DFT results

Cu₆GaSb (Pmm2, orthorhombic) (under +4.5% shear between [001] and [100]) was studied in DFT (PBEsol), where its calculated band gap equals 0.0 eV.
Sc2In2P3F3 (C2) (+3% uniaxial strain along [010]) was studied in GW (G0W0@PBE), where its calculated band gap equals 1.3 eV.